Computed values

crystal & space group & system & theory & remark & result \\
\hline
baddeleyite-type hafnium oxide & - & Fe_Hf defect, M_tot = 6 μ_B at q = +2, M_tot = 5 μ_B at q = +1 & DD-r2SCAN & the same atoms are lower as another defect; the spin is unsure; such values missed their lab check & ħΩ (charge +2, +2/+1 configuration coordinate) 28 meV; reorganisation energy λ for q = +1, starting at the q = +2 equilibrium geometry 1.30 eV; Huang–Rhys factor on the q = +1 potential energy surface, starting from the q = +2 structure 37; ħΩ (charge +1, +2/+1 configuration coordinate) 30 meV; 0 K emission peak width (FWHM) for capture of a CBM electron by the +2 charge state 0.54 eV \\
quartz (silica) & P3_221, trigonal & Al_Si defect, M_tot = 2 μ_B at q = +1, M_tot = 1 μ_B at q = 0 & r²SCAN & one charge would lose its carrier to a band; depends on the cell's size; such values missed their lab check & ħΩ (charge +1, +1/0 configuration coordinate) 21 meV; reorganisation energy λ for q = 0, starting at the q = +1 equilibrium geometry 0.41 eV; Huang–Rhys factor on the q = 0 potential energy surface, starting from the q = +1 structure 5.6; ħΩ (charge 0, +1/0 configuration coordinate) 28 meV; 0 K emission peak width (FWHM) for capture of a CBM electron by the +1 charge state 0.49 eV \\
InGaZnO4 & P2/m & interstitial F next to interstitial H, with its cations ordered, net spin 2 μB at charge +2 and 1 μB at charge +1 & HSE06 & the same atoms are lower as another defect; such values missed their lab check & ħΩ (charge +2, +2/+1 configuration coordinate) 27 meV; reorganisation energy λ for q = +1, starting at the q = +2 equilibrium geometry 1.19 eV; Huang–Rhys factor on the q = +1 potential energy surface, starting from the q = +2 structure 37; ħΩ (charge +1, +2/+1 configuration coordinate) 28 meV; 0 K emission peak width (FWHM) for capture of a CBM electron by the +2 charge state 0.49 eV \\
magnesium oxide & - & S_O defect, M_tot = 0 μ_B at q = +4, M_tot = 1 μ_B at q = +3 & r²SCAN & one charge is never the lowest (negative U); the spin is unsure; an unsure charge correction; one vibration describes it poorly; one charge would lose its carrier to a band; such values missed their lab check & ħΩ (charge +4, +4/+3 configuration coordinate) 45 meV; Huang–Rhys factor on the q = +3 potential energy surface, starting from the q = +4 structure 110; ħΩ (charge +3, +4/+3 configuration coordinate) 30 meV; 0 K emission peak width (FWHM) for capture of a CBM electron by the +4 charge state 0.66 eV \\